DFT results

When La$_{3}$LuS$_{4}$TeSe (P1) is calculated with r2SCAN+D4+SOC, the mixing energy relative to Lu$_{4}$S$_{4}$TeSe and La$_{4}$S$_{4}$TeSe in the C2/m structure is 23.04 meV per atom.